W$_{3}$HfC$_{4}$ (P$\bar{4}$3m) was studied in RPBE, where its electronic density of states near the Fermi level (within about 0.2 eV) equals 0.497 states/eV per atom.
In the lab, FeCo (Pm-3m) shows an ordered moment of 2.9 μB (for Fe). Within LDA, α′-FeCo is found to have an electronic density of states near the Fermi level (within about 0.2 eV) of 0.963 states/eV per atom, a spin polarization around the Fermi energy of -65.15 % and a largest atomic spin magnetic moment of 2.630 μB.
Within LDA, Ag2CuSn (Pmn21) (at 10 GPa) is found to have an electronic density of states near the Fermi level (within about 0.2 eV) of 0.235 states/eV per atom.
TiHf2NbC4 (C2/m) (+1.6% biaxial strain in the (100) plane) was studied in PBE, where its electronic density of states near the Fermi level (within about 0.2 eV) equals 0.243 states/eV per atom.